crystal  system  method  remark  ΔEa,app (covered − clean), with gas-phase reference states [eV]
reaction Ru(C2H5)Cp(CO)2* → Ru(C2H4)Cp(CO)2* + H* on Ru(10-15) precovered with 1.8 (Cp) per nm²  1.69 nm² cell  r²SCAN+rVV10//rev-vdW-DF2  the same calculation in rev-vdW-DF2 missed its lab check on clean surfaces' barriers; the barrier may be far too high, as the path may not begin at the reactant's lowest pose; it binds differently on the clean surface  0.31
the reaction Mo(N(CH3)2)4* → Mo(CH3NCH2)(N(CH3)2)3* + H* on Mo(321) precovered with 5.4 Al per nm²  1.67 nm² cell  r²SCAN+rVV10//rev-vdW-DF2  the same calculation in rev-vdW-DF2 missed its lab check on clean surfaces' barriers; the clean surface was searched harder than the layer  1.46